First-principles data

compound; space group; case; functional; result
Pt5Al; P4/mmm, tetragonal; (1 1 0) surface, slab thickness = 5.9 Å; MEAM (force field); surface energy per unit area 2.14 J m⁻²
YScSb2; P-3m1, trigonal; (10-10) surface, slab thickness = 14.5 Å; DFT-r2SCAN; surface energy per unit area 0.89 J m⁻²
W5Ag2; C2/m; (110) surface, 8.7 Å film; DFT-r2SCAN; WF 4.57 eV
YGe; C2/c, monoclinic; neutral Ge-on-Y antisite defect, 32-atom supercell; DFT-r2SCAN; average DOS within approximately ±0.4 eV of the Fermi level 0.506 states/eV per atom